Task: estimate the r2SCAN+SOC result for a nitrogen-for-carbon substitution (site 4 of 5) in ordered Ta<sub>0.75</sub>Nb<sub>0.25</sub>C in #166 (12.5% N doping).
Answer: N(E) within ~0.4 eV of E<sub>F</sub> 0.323 states/eV per atom

Task: estimate the HSE06 result for a thin film exposing the (100) face of CuAg<sub>8</sub> (~9 Å thick ({731} of the parent cubic lattice), outermost Ag replaced by Pd).
Answer: N(E) within ~0.2 eV of E<sub>F</sub> 0.277 states/eV per atom

Task: estimate the r2SCAN result for a neutral yttrium-site vacancy in ScLuY<sub>2</sub>O<sub>6</sub> in #187 (30-atom host supercell).
Answer: net spin magnetisation per cell 3 Bohr magnetons and maximum spin magnetic moment on a single atom 0.546 Bohr magnetons

Q: What does LAK give for a lead-for-indium substitution in AlInMgTe<sub>4</sub> in #82 (on 1 of 5 sublattice sites)?
A: The calculated largest gap near E<sub>F</sub> is 1.482 eV and the calculated ε(lowest unoccupied) − ε(highest occupied) is 0.000 eV.

Q: What does PBEsol give for a cadmium-for-platinum substitution in Pt<sub>2</sub>Si<sub>3</sub> in #194 (on 1 of 12 sublattice sites)?
A: The N(E) within ~0.4 eV of E<sub>F</sub> is 0.289 states/eV per atom.

Q: What does LDA give for a (010) slab of TiRb<sub>2</sub>F<sub>5</sub> in #71 (slab thickness = 9.5 Å) (remark: doubtful: it includes the strain energy of another functional's geometry)?
A: The surface energy is 0.56 J/m2.

Q: What does PBEsol give for the (100) surface of FeAsTe in P21/c (11.2 Å film)?
A: The VBM depth below vacuum is 4.79 eV.

Task: estimate the PBEsol result for AgBaSbSe<sub>3</sub> in #11.
Answer: a 8.525 Å, unit-cell edge length b 4.230 Å, c 9.360 Å, ρ 6.158 g/cm3, average nearest-neighbor distance 2.814 Å and conventional unit-cell parameter β 105.2 degrees

Q: What does r2SCAN+D3(BJ)-ATM give for Li substituting for Zn in ZnTa2N4 in I41/amd (1 in 4) (remark: doubtful)?
A: The net spin magnetisation per cell is 0.375 Bohr magnetons and the maximum spin magnetic moment on a single atom is 0.036 Bohr magnetons.

Task: estimate the HISS result for the (11-20) surface of RhAl3 in P63/mmc (6.4 Å film).
Answer: calculated band gap 0.00 eV

Task: estimate the GAM result for a tin-for-indium substitution in InZr<sub>2</sub>Mg in #123 (on 1 of 8 sublattice sites).
Answer: N(E) within ~0.4 eV of E<sub>F</sub> 0.897 states/eV per atom

Q: What does r2SCAN-L give for a (11-20) slab of Pd<sub>2</sub>HfP<sub>2</sub> in #164 (slab thickness = 7.8 Å)?
A: The work function Φ is 4.71 eV.

Task: estimate the WC result for InIr<sub>2</sub>Ca<sub>2</sub> in #127.
Answer: N(E) within ~0.2 eV of E<sub>F</sub> 0.304 states/eV per atom

Q: What does vdW-DF2 give for a (11-20) slab of PtCoIr<sub>2</sub> in #160 (slab thickness = 8.1 Å)?
A: The N(E) within ~0.2 eV of E<sub>F</sub> is 1.360 states/eV per atom, the spin polarization P close to the Fermi level is -13.14 % and the maximum spin magnetic moment on a single atom is 1.921 Bohr magnetons.

Task: estimate the r2SCAN result for the (100) surface of Au4In in I4/m (9.9 Å film).
Answer: calculated band gap 0.00 eV

Q: What does SevenNet-l3i5 (machine-learned potential) give for a neutral barium-site vacancy (4-fold site) in Ba<sub>5</sub>As<sub>2</sub> in #2 (in the arsenic-rich limit, using a cell of 28 atoms)?
A: The defect formation energy is -0.71 eV.

Task: estimate the PBEsol+D3 result for SbS<sub>2</sub> in #12.
Answer: calculated largest gap near E<sub>F</sub> 1.048 eV and calculated ε(lowest unoccupied) − ε(highest occupied) 1.048 eV

Q: What does r2SCAN give for a (010) slab of double perovskite RhLa<sub>2</sub>MgO<sub>6</sub> (slab thickness = 11.2 Å) (remark: doubtful: the gap is so narrow that the bands may be crossed or inverted)?
A: The calculated band gap is 0.04 eV.

Q: What does WC give for ZrScCo4Al2 in P4/mmm?
A: The N(E) within ~0.4 eV of E<sub>F</sub> is 0.626 states/eV per atom, the spin polarization P close to the Fermi level is 11.79 % and the maximum spin magnetic moment on a single atom is 0.346 Bohr magnetons.

Q: What does PBEsol give for the (001) surface of Au2Pd3Sn2 in C2/m (13.1 Å film)?
A: The calculated band gap is 0.00 eV.

Task: estimate the OFR2 result for Br substituting for S (next to 3 Nb) in NbPtS4 in P-3m1 (1 in 16).
Answer: N(E) within ~0.4 eV of E<sub>F</sub> 0.325 states/eV per atom

Task: estimate the r2SCAN result for the (11-20) surface of Hf2AsP in R3m (5.5 Å film).
Answer: average nearest-neighbor distance 2.530 Å, vertical distance between the film's topmost and bottommost nuclei 4.060 Å and shortest interatomic distance 2.443 Å

Q: What does r2SCAN+D3(BJ) give for a 2D form of Sb2SSeTe in Cm (1 layer)?
A: The energy of cleavage is 0.33 J/m2.

Task: estimate the PBEsol result for NiCa<sub>4</sub>O<sub>6</sub> in #167.
Answer: arithmetic mean of the Voigt and Reuss shear moduli 67.77 GPa, E<sub>VRH</sub> 171.6 GPa, single-crystal elastic constant C11 202.9 GPa and single-crystal elastic constant C12 81.38 GPa

Task: estimate the HSE06 result for Zr<sub>3</sub>Pb<sub>2</sub>BaO<sub>9</sub> in #5.
Answer: ΔE<sub>f</sub> -2.88 eV/atom

Q: What does HSE06+D3 give for Se substituting for I (site 2 of 2) in SrI2 in R-3m (1 in 16)?
A: The calculated largest gap near E<sub>F</sub> is 3.080 eV, the calculated ε(lowest unoccupied) − ε(highest occupied) is 1.700 eV and the net spin magnetisation per cell is 1 Bohr magnetons.

Task: estimate the LDA result for an iridium-for-silicon substitution in tribarium silicate (Ba<sub>3</sub>SiO<sub>5</sub>) in #140 (on 1 of 4 sublattice sites).
Answer: calculated ε(lowest unoccupied) − ε(highest occupied) 0.166 eV

Task: estimate the r2SCAN result for a gallium-for-aluminum substitution in AlMn<sub>4</sub>Ge in #26 (on 1 of 4 sublattice sites) (remark: doubtful: the cells may differ in a second way, such as a distortion that only some of them made, so their differences needn't come from the stated change).
Answer: a 4.196 Å, unit-cell edge length b 8.013 Å, c 5.080 Å and volumetric strain based on volume per atom 2.193 %

Task: estimate the LAK result for a (11-20) slab of Al<sub>4</sub>InP<sub>4</sub>As in #160 (slab thickness = 7.9 Å).
Answer: calculated minimum direct band gap 2.102 eV

Task: estimate the PET-OMat-S (machine-learned potential) result for a phosphorus-for-selenium substitution in Bi<sub>2</sub>Pt<sub>3</sub>Se<sub>2</sub> in #199 (on 1 of 8 sublattice sites).
Answer: substitution energy E<sub>sub</sub> 0.07 eV

Q: What does r2SCAN give for an arsenic-for-bismuth substitution in BiAgYb in #186 (on 1 of 12 sublattice sites) (remark: doubtful: the average over energy may be far from the value at the Fermi level itself, and can even change the other way)?
A: The N(E) within ~0.4 eV of E<sub>F</sub> is 2.784 states/eV per atom.

Q: What does r2SCAN give for ordered PdSe<sub>0.25</sub>S<sub>0.75</sub> in #2?
A: The volume per atom is 18.0 Å3/atom.